a-InGaZnO4 obtained at a quenching rate of 270 K ps⁻¹, O atom (neighbours Ga at 1.87 Å (which has 4 O), Ga at 1.89 Å (4 O), Ga at 2.04 Å (4 O); 2.21 Å from the defect) at an O vacancy holding two H (charge 0; as two H on metals; the missing O was bonded to 2 In and 2 Ga; nearest metals Ga at 1.8 Å, In at 2.1 Å, Ga at 2.4 Å, In at 2.5 Å and In at 3.6 Å)
functional: r²SCAN ΔSCF
remark: not checked against measurements; a learned potential made the glass
ΔBE(O 1s) relative to the O mean in the defect-free film: 0.61 eV